DFT results

- the gas-phase ligand exchange WCl5 + SiH3N(CH3)2 → W(N(CH3)2)Cl4 + SiH3Cl: PW6B95-D3(BJ)//ωB97X-D3(BJ) (remark: not checked against measurements; strong spin-orbit coupling is left out) reaction enthalpy at 298 K -68.9 kJ/mol
- the gas-phase reaction SiMe3(OEt) + HF → SiMe2F(OEt) + CH4: ωB97M(2)//PBE0-D3(BJ) reaction enthalpy at 298 K -160.3 kJ/mol
- gas-phase reaction Al(CH3)2Cp → Al(CH3)Cp + CH3: ωB97M(2)//PBE0-D3(BJ) (remark: not checked against measurements) reaction enthalpy at 298 K 328.7 kJ/mol
- the gas-phase reaction CH2CHCHCH2 → CH2CHCCH + H2: PBE0-D3(BJ) (remark: not checked against measurements) reaction enthalpy at 298 K 202.5 kJ/mol, reaction entropy at 298 K and 1 bar 131 J/(mol K)
- the gas-phase reaction cyclo[CH(CH3)CH2CH2CH2CH2] → cyclo[CH(CH3)CH2CH2CHCH] + H2: RPBE//PBE0-D3(BJ) (remark: not checked against measurements) reaction enthalpy at 298 K 93.7 kJ/mol
- gas-phase reaction cyclo[C(CH2CH3)CH2CH2CH2CH] → cyclo[C(CH2CH3)CH2CH2CHCH] + H: r²SCAN-D4//PBE0-D3(BJ) (remark: not checked against measurements) reaction enthalpy at 298 K 322.6 kJ/mol
- vapor-phase conversion of MoF6 and AlCl3 into MoClF5 and AlCl2F by exchange of ligands: CCSD(T)//ωB97X-D3(BJ) (remark: not checked against measurements) reaction enthalpy at 298 K -1.1 kJ/mol
- oxidative addition reaction Co(CO)2(NO) + CH3OH → CoH(CH3O)(CO)2(NO) in the gas phase: PBE0-D3(BJ)//ωB97X-D3(BJ) (remark: the same calculation in ωB97M-V missed its lab check on transition metals' reaction enthalpies; spin-contaminated; a species has a lower, rearranged form; the path may end in a higher isomer of the product) reaction enthalpy at 298 K 93.9 kJ/mol
- gas-phase insertion reaction of SiH2 with MoO2Br2 giving MoO2(SiH2Br)Br: r²SCAN-D4//ωB97X-D3(BJ) (remark: the same calculation in ωB97M-V missed its lab check on transition metals' reaction enthalpies; a species has a lower, rearranged form) reaction enthalpy at 298 K -207.9 kJ/mol
- gas-phase reaction HfI4 + Si(OOH)(OSiH3)3 → Hf(OOSi(OSiH3)3)I3 + HI, second reactant: a molecular model of a hydroperoxide; surface modeled: silica: PBE0-D3(BJ)//ωB97X-D3(BJ) (remark: not checked against measurements; the new group bends back onto the metal, which a surface may not allow) reaction enthalpy at 298 K -37.5 kJ/mol
- gas-phase reaction Ru(tmm)(CO)2 + C6H5OH → RuH(OC6H5)(tmm)(CO)2, second reactant: a molecular model of a phenolic hydroxyl; surface modeled: an oxidised carbon mask, or a resist; tmm: trimethylenemethane: r²SCAN-D4//ωB97X-D3(BJ) (ωB97X-V for some structures) (remark: not checked against measurements; a species has a lower, rearranged form; a species is a high-lying triplet, not what would really form) reaction enthalpy at 298 K 101.1 kJ/mol
- gas-phase reaction Al(C2H5)I2 → Al(C2H5)I + I: ωB97M(2)//PBE0-D3(BJ) (remark: not checked against measurements) reaction enthalpy at 298 K 345.1 kJ/mol
- gas-phase reaction BEt3 + HF → BEt2F + C2H6: ωB97M(2)//PBE0-D3(BJ) reaction enthalpy at 298 K -147.7 kJ/mol
- gas-phase reaction Rh(acnac)3 + NH3 → Rh(NH2)(acnac)2 + Hacnac, acnac: 4-methylamino-3-penten-2-onato: PBE0-D3(BJ) (remark: not checked against measurements) reaction enthalpy at 298 K 145.5 kJ/mol, reaction entropy at 298 K and 1 bar 92 J/(mol K)
- gas-phase reaction Si(iPr)F3 → SiHF3 + propene: r²SCAN-D4//PBE0-D3(BJ) (remark: not checked against measurements) reaction enthalpy at 298 K 132.7 kJ/mol
- reaction of Co(CH2CHCH2)(CO)3 with N2H4 to form Co(NH2NH)(CO)3 and CH3CHCH2 in the gas phase: r²SCAN-D4//ωB97X-D3(BJ) (remark: the same calculation in ωB97M-V missed its lab check on transition metals' reaction enthalpies) reaction enthalpy at 298 K 26.7 kJ/mol
- gas-phase reaction CaEt2 → CaHEt + C2H4: r²SCAN-D4//PBE0-D3(BJ) (remark: not checked against measurements) reaction enthalpy at 298 K 99.8 kJ/mol
- gas-phase reaction cyclo[CH2CHCHCH2CHCHCHCH] → cyclo[CHCHCHCHCHCHCHCH] + H2: rev-vdW-DF2//PBE0-D3(BJ) (remark: not checked against measurements) reaction enthalpy at 298 K 80.2 kJ/mol
- gas-phase reaction PH2(tBu) + NH3 → PH(tBu)(NH2) + H2: ωB97M(2)//PBE0-D3(BJ) (remark: not checked against measurements) reaction enthalpy at 298 K 20.7 kJ/mol
- silylation channel of the gas-phase AlF3 + Si2H6 reaction leading to Al(SiH3)F2 + SiH3F: ωB97M-V//ωB97X-D3(BJ) (remark: not checked against measurements) reaction enthalpy at 298 K 34.6 kJ/mol, Gibbs energy of reaction at 100 °C and 1 bar 27.2 kJ/mol, Gibbs energy of reaction at 200 °C and 1 bar 25.8 kJ/mol, Gibbs energy of reaction at 300 °C and 1 bar 24.5 kJ/mol, Gibbs energy of reaction at 400 °C and 1 bar 23.3 kJ/mol
- gas-phase reaction GeMe3(nPr) → GeHMe3 + propene: ωB97M(2)//PBE0-D3(BJ) (remark: not checked against measurements) reaction enthalpy at 298 K 107.4 kJ/mol
- gas-phase reaction H2O + Si(NH2)4 → NH3 + Si(OH)(NH2)3, second reactant: a molecular model of an amino group; surface modeled: silicon nitride: CCSD(T)//ωB97X-D3(BJ) (remark: not checked against measurements) reaction enthalpy at 298 K -44.4 kJ/mol
- gas-phase reaction Hf(CH3O)(MeCp)2(CH3) + HOSiH2OSiH2OH → Hf(OSiH2OSiH2OH)(MeCp)2(CH3) + CH3OH, second reactant: a molecular model of a pair of neighbouring silanols; surface modeled: silica: ωB97M-V//ωB97X-D3(BJ) (remark: not checked against measurements) reaction enthalpy at 298 K -40.1 kJ/mol, Gibbs energy of reaction at 100 °C and 1 bar -25.0 kJ/mol, Gibbs energy of reaction at 200 °C and 1 bar -20.6 kJ/mol, Gibbs energy of reaction at 300 °C and 1 bar -16.1 kJ/mol, Gibbs energy of reaction at 400 °C and 1 bar -11.5 kJ/mol
- gas-phase reaction Ti(N(CH3)2)4 + Si(NH2)4 → Ti(NHSi(NH2)3)(N(CH3)2)3 + HN(CH3)2, second reactant: a molecular model of an amino group; surface modeled: silicon nitride: r²SCAN-D4//ωB97X-D3(BJ) (remark: not checked against measurements; the new group bends back onto the metal, which a surface may not allow) reaction enthalpy at 298 K -6.4 kJ/mol
- gas-phase ligand exchange Ni(CH2CHCH2)Cp + Al(CH3)3 → Ni(CH2CHCH2)(CH3) + Al(CH3)2Cp: r²SCAN-D4//ωB97X-D3(BJ) (remark: not checked against measurements) reaction enthalpy at 298 K 147.2 kJ/mol
- the gas-phase reaction Zn(OiPr)2 → ZnH(OiPr) + Me2CO: PBE0-D3(BJ) (remark: not checked against measurements) reaction enthalpy at 298 K 73.5 kJ/mol, reaction entropy at 298 K and 1 bar 181 J/(mol K)
- gas-phase reaction MoOF3 → MoF3 + O: PBE0-D3(BJ) (remark: not checked against measurements) reaction enthalpy at 298 K 563.7 kJ/mol, reaction entropy at 298 K and 1 bar 124 J/(mol K)
- protolytic cleavage of a ligand from TaF5 by HN(CH3)2 yielding Ta(N(CH3)2)F4 and HF in the gas phase: ωB97M-V//ωB97X-D3(BJ) (remark: this method missed its lab check on transition metals' reaction enthalpies) reaction enthalpy at 298 K 49.9 kJ/mol, Gibbs energy of reaction at 100 °C and 1 bar 54.1 kJ/mol, Gibbs energy of reaction at 200 °C and 1 bar 55.5 kJ/mol, Gibbs energy of reaction at 300 °C and 1 bar 56.8 kJ/mol, Gibbs energy of reaction at 400 °C and 1 bar 58.0 kJ/mol
- the gas-phase oxidative addition Rh(hfac)(CO) + SiH4 → RhH(SiH3)(hfac)(CO), hfac: hexafluoroacetylacetonate: ωB97M-V//ωB97X-D3(BJ) (remark: this method missed its lab check on transition metals' reaction enthalpies) reaction enthalpy at 298 K -157.8 kJ/mol, Gibbs energy of reaction at 100 °C and 1 bar -102.5 kJ/mol, Gibbs energy of reaction at 200 °C and 1 bar -87.1 kJ/mol, Gibbs energy of reaction at 300 °C and 1 bar -71.9 kJ/mol, Gibbs energy of reaction at 400 °C and 1 bar -56.7 kJ/mol
- gas-phase insertion reaction of SiF2 with MoOCl4 giving MoO(SiClF2)Cl3: ωB97M-V//ωB97X-D3(BJ) (remark: this method missed its lab check on transition metals' reaction enthalpies) reaction enthalpy at 298 K -197.2 kJ/mol, Gibbs energy of reaction at 100 °C and 1 bar -134.9 kJ/mol, Gibbs energy of reaction at 200 °C and 1 bar -117.5 kJ/mol, Gibbs energy of reaction at 300 °C and 1 bar -100.3 kJ/mol, Gibbs energy of reaction at 400 °C and 1 bar -83.1 kJ/mol
- gas-phase reaction Pt(MeCp)Me3 + HF → Pt(MeCp)Me2F + CH4: CCSD(T)//PBE0-D3(BJ) (remark: not checked against measurements) reaction enthalpy at 298 K 16.9 kJ/mol
- the gas-phase oxidative addition Ru(dmbd)(CO)2 + SiH2Cl2 → Ru(SiH2Cl)(dmbd)Cl(CO)2, dmbd: 2,3-dimethylbutadiene: PW6B95-D3(BJ)//ωB97X-D3(BJ) (remark: the same calculation in ωB97M-V missed its lab check on transition metals' reaction enthalpies) reaction enthalpy at 298 K -62.5 kJ/mol